DFT results

strontium orthostannate in No. 138 / LDA (remark: doubtful: it includes the strain energy of another functional's geometry) / formation energy per atom -2.8 eV per atom
ScAl2GaO6 (scandium aluminum gallium oxide) in No. 146 / SevenNet-0 (machine-learned potential) / formation energy per atom -2.8 eV per atom